First-principles data

BaPt4Cd (space group F-43m)
functional: optB86b-vdW
E_form: -0.5 eV atom⁻¹

NaGeCl3 (space group R3c), +2.25% biaxial strain in the (0001) plane
functional: GAM
strain energy: 0.896 meV/atom
average in-plane stress (tensile positive): 0.352 GPa

SnPb₂ZnSeTe₃ (space group Pm, #6)
functional: DFT-PBEsol
V/N: 30 Å^3/atom

silver magnesium gallium oxide AgMg₂GaO₄ (space group I-42m, #121), +2.25% shear strain between [001] and [100]
functional: DFT-HSE06
lowest zone-center optical phonon frequency (negative if imaginary): 90.69 cm-1

TaPd intermetallic (space group P4/nmm, #129)
functional: PET-OMat-S (machine-learned potential)
V/N: 17 Å^3/atom

SbNTe (space group P2₁/c, #14), +2% biaxial strain in the (001) plane
functional: rVV10
remark: without LO-TO splitting
maximum zone-center phonon frequency (no LO-TO splitting): 2287 cm-1

K2TeO4 (space group I-42m)
functional: HSE12s
computed lowest direct band-gap energy E_dir: 5.295 eV

beta-ZrSi
functional: DFT-HSE06
remark: without LO-TO splitting
maximum zone-center phonon frequency (no LO-TO splitting): 404 cm-1

ErAu₅ intermetallic (space group F-43m, #216)
functional: MS1
N(E) within ~0.2 eV of E_F: 1.196 states/eV per atom
DOS spin polarization near E_F: -61.47 %
largest single-site spin moment (m_max): 2.710 μ_B

AuAlS2 (space group R-3m)
functional: SG4
Debye temperature from elastic constants: 271.3 K

CuIn₂SnBi intermetallic (space group P3m1, #156)
functional: DFT-r2SCAN
N(E) within ~0.2 eV of E_F: 0.507 states/eV per atom

PtAgCuAl intermetallic (space group P4₂/mmc, #131)
functional: DFT-HSE06
V/N: 15 Å^3/atom

strontium tin gallium silicide Sr₂SnGaSi (space group Pm, #6)
functional: r²SCAN+SOC
computed bandgap energy: 0.0 eV

Pb2Ge3C (space group Cm)
functional: DFT-PBEsol
incompressibility: 60 GPa

Li₂CdSiSe₃Te (space group Cm, #8)
functional: DFT-PBEsol
directionally averaged hole effective mass (harmonic mean): 0.906 m_e
G_VRH: 13.68 GPa
VRH Young's modulus: 36.35 GPa
ν_H: 0.329
longitudinal acoustic velocity (polycrystalline average): 3.516 km s⁻¹

ordered ZrPtGe₀.₅Si₀.₅ (space group R3m, #160)
functional: DFT-r2SCAN
a: 4.340 Å
c-axis length: 21.27 Å
crystal density: 9.668 g/cc
average distance from each atom to its closest neighbor: 2.638 Å

CaCu₂SiS₄ (space group I-42m, #121)
functional: DFT-r2SCAN
directionally averaged hole effective mass (harmonic mean): 0.848 m_e

CuInBi intermetallic (space group P6₃mc, #186), on the lattice of AuInBi
functional: WC
N(E) within ~0.2 eV of E_F: 0.517 states/eV per atom

Zr2AuAg (space group Pmm2)
functional: DFT-PBEsol
E_form: -0.3 eV atom⁻¹

half-Heusler LiZnAs (space group F-43m, #216)
functional: DD-RSH-CAM
computed bandgap energy: 1.6 eV
measured: band gap = 1.5 eV (direct)

Zn5S4Se (space group Imm2)
functional: DFT-PBEsol
remark: without LO-TO splitting
maximum zone-center phonon frequency (no LO-TO splitting): 333 cm-1

yttrium zinc aluminum carbide Y₂ZnAlC (space group P4/mmm, #123)
functional: DFT-PBEsol
E_form: -0.3 eV atom⁻¹

Sc₂Te₂O₆ClF (space group Pm, #6)
functional: DFT-HSE06
computed bandgap energy: 4.6 eV

beta-Si₃N₄ (space group P6₃/m, #176), +2% uniaxial strain along [0001], other dimensions held
functional: DFT-r2SCAN
average distance from each atom to its closest neighbor: 1.737 Å
minimum first-shell distance around Si: 1.734 Å
maximum distance from Si to its first-shell neighbors: 1.754 Å

CaLa₂Zn intermetallic (space group P4/mmm, #123), -0.8% biaxial strain in the (100) plane
functional: PET-OMat-S (machine-learned potential)
remark: without LO-TO splitting
maximum zone-center phonon frequency (no LO-TO splitting): 139 cm-1

tin sulfide SnS₂ (space group Fd-3m, #227), -2.4% uniaxial strain along [001]
functional: DFT-HSE06
lowest zone-center optical phonon frequency (negative if imaginary): 62.26 cm-1

ordered Mg₀.₇₅Cd₀.₂₅O (space group Pmmm, #47)
functional: DFT-PBEsol
remark: without LO-TO splitting
maximum zone-center phonon frequency (no LO-TO splitting): 570 cm-1

chalcopyrite CdGeP₂ (space group I-42d, #122), -1.5% uniaxial strain along [001], other dimensions held
functional: optB88-vdW
remark: without LO-TO splitting
maximum zone-center phonon frequency (no LO-TO splitting): 362 cm-1

K2SeO4 (space group I4/mmm)
functional: MACE-MPA-0 (machine-learned potential)
lowest zone-center optical phonon frequency (negative if imaginary): -365.3 cm-1

tin silicide SnSi₅ (space group P3m1, #156), +1.5% biaxial strain in the (0001) plane
functional: B3PW91
computed lowest direct band-gap energy E_dir: 1.375 eV

MgYScPd₂ intermetallic (space group I-4m2, #119)
functional: SevenNet-0 (machine-learned potential)
remark: without LO-TO splitting
maximum zone-center phonon frequency (no LO-TO splitting): 271 cm-1

ordered CuGe₂Sb₂.₅As₀.₅ (space group Cm, #8)
functional: SevenNet-0 (machine-learned potential)
lowest zone-center optical phonon frequency (negative if imaginary): 32.53 cm-1